First-principles data

PET-OMat-S (machine-learned potential) gives Pt4SiP (R-3m) (remark: without LO-TO splitting) an ω_max(Γ) of 336 1/cm.
SevenNet-l3i5 (machine-learned potential) gives AgNaO2 (C2/c) (remark: without LO-TO splitting) an ω_max(Γ) of 587 1/cm.